DFT results

DFT-PBE gives the (010) surface of monoclinic ZrO2 [P21/c] (10.5 Å film) a surface energy of 2.20 J/m². Experimentally, ZrO2 (monoclinic, P21/c) has a mean surface energy of 2.9 J/m² (surface enthalpy, hydrated surface, averaged over facets, calorimetry on nanoparticles).
DFT-PBEsol gives a (100) slab of Ge2 Si2 Ti1 Zr1 [C2] (t_film = 4.4 Å) a surface energy of 1.49 J/m².
DFT-PBEsol predicts that a (111) slab of Cu2 O1 [Pn-3m] (t_film = 9.8 Å) has a surface energy of 0.90 J/m².
PET-OMat-S (machine-learned potential) predicts that a (010) slab of Mo1 Nb1 W1 [Fmm2] (t_film = 4.5 Å) has a surface energy of 2.63 J/m².
r2SCAN+rVV10 gives a (001) slab of fcc Cu (t_film = 3.6 Å) a surface energy of 2.01 J/m². In experiments on Cu (Fm-3m), the mean surface energy is 1.78 J/m².
MACE-MPA-0 (machine-learned potential) gives the (110) surface of B2 AlPt [Pm-3m] (13.0 Å film) a surface energy of 0.84 J/m².
DFT (LDA) predicts that the (11-20) surface of CuPt-ordered Ga2PAs [R3m] (4.0 Å film) (remark: doubtful: it includes the strain energy of another functional's geometry) has a surface energy of 0.73 J/m².
MACE-MPA-0 (machine-learned potential) predicts that a (001) slab of 3C-Ag (t_film = 10.1 Å) has a surface energy of 0.81 J/m². Experiment gives Ag (Fm-3m) a mean surface energy of 1.14 J/m² (crystal-vapour).
SevenNet-l3i5 (machine-learned potential) predicts that the (100) surface of AlGa2N3 [Imm2] (6.3 Å film) has a surface energy of 1.86 J/m².
PET-MAD-S 1.6 (machine-learned potential) gives a (110) slab of ordered Hf₀.₅Ti₀.₅Si [P2₁/m] (t_film = 12.0 Å) a surface energy of 2.26 J/m².
EAM (force field) predicts that a (11-20) slab of Ti2 Zr1 [P-6m2] (t_film = 9.4 Å) has a surface energy of 1.30 J/m².
RPBE gives a (110) slab of Ni1 Pt1 Si2 [P4mm] (t_film = 9.2 Å) (remark: doubtful: it includes the strain energy of another functional's geometry) a surface energy of 0.44 J/m².
DFT-PBEsol gives a (10-10) slab of NiAs-type BiNi [P6₃/mmc] (t_film = 3.6 Å) a surface energy of 0.80 J/m².
MACE-MPA-0 (machine-learned potential) predicts that a (001) slab of cubic Mo₄GaSe₈ (t_film = 5.1 Å) has a surface energy of 0.34 J/m².
DFT-PBE gives a (100) slab of ordered InTe₀.₅S₀.₅ [Pmn2₁] (t_film = 4.3 Å) a surface energy of 0.17 J/m².
MACE-MPA-0 (machine-learned potential) predicts that the (001) surface of Ta2CrSi6 [C222] (19.4 Å film) has a surface energy of 1.93 J/m².
PBE+D4 predicts that the (100) surface of Cd3F2Br4 [I4/mmm] (4.1 Å film) (remark: doubtful: it includes the strain energy of another functional's geometry) has a surface energy of 0.24 J/m².
PET-OMAD-S (machine-learned potential) predicts that a (110) slab of C1 Hf3 N2 [I4/mmm] (t_film = 6.9 Å) has a surface energy of 1.63 J/m².
MACE-MPA-0 (machine-learned potential) predicts that a (010) slab of Li1 O3 Ta1 [Cmcm] (t_film = 11.3 Å) has a surface energy of 2.66 J/m².
DFT-PBEsol gives a (010) slab of Cu3 In2 O6 Sc1 [C2/m] (t_film = 9.8 Å) a surface energy of 0.95 J/m².
DFT-PBEsol gives the (11-20) surface of MgZnTe2 [P3m1] (8.8 Å film) a surface energy of 0.29 J/m².
DFT-PBE predicts that the (001) surface of orthorhombic NiGe [Pnma] (8.6 Å film) (remark: doubtful: it includes the strain energy of another functional's geometry) has a surface energy of 1.40 J/m².
PET-OMAD-S (machine-learned potential) predicts that a (100) slab of Al1 Br1 N2 Sn1 [I-4m2] (t_film = 7.4 Å) has a surface energy of 0.73 J/m².
DFT (LDA) predicts that the (11-20) surface of AlCu [R-3m] (7.0 Å film) (remark: doubtful: it includes the strain energy of another functional's geometry) has a surface energy of 1.55 J/m².
DFT-PBEsol gives a (010) slab of F4 In1 Li1 [Pbcn] (t_film = 17.6 Å) a surface energy of 0.62 J/m².
DFT-PBEsol gives the (001) surface of rock-salt TiN [Fm-3m] (10.5 Å film) a surface energy of 1.49 J/m².
DFT-PBEsol gives a (001) slab of bcc Fe (t_film = 7.0 Å) a surface energy of 2.99 J/m². Measurements on Fe (Im-3m) find a mean surface energy of 2.1 J/m² (generally measured just below the melting point).
WC predicts that a (10-10) slab of Co1 Zn1 [P6₃/mmc] (t_film = 4.5 Å) (remark: doubtful: it includes the strain energy of another functional's geometry) has a surface energy of 1.91 J/m².
PBE+D3(BJ) gives a (0001) slab of rhombohedral Bi (t_film = 15.5 Å) (remark: doubtful: it includes the strain energy of another functional's geometry) a surface energy of 0.44 J/m². In experiments on Bi (phase not stated), the mean surface energy is 0.5 J/m² (513 K).
EAM (force field) predicts that a (11-20) slab of Al6 Co1 Cu2 Ni1 [P3m1] (t_film = 4.0 Å) has a surface energy of 1.14 J/m².
DFT-r2SCAN gives a (110) slab of Ge1 Pb1 [F-43m] (t_film = 9.1 Å) (remark: doubtful: it includes the strain energy of another functional's geometry) a surface energy of 0.60 J/m².
rev-vdW-DF2 predicts that a (11-20) slab of ordered AlP₀.₂As₀.₈ [R3m] (t_film = 6.0 Å) (remark: doubtful: it includes the strain energy of another functional's geometry) has a surface energy of 0.96 J/m².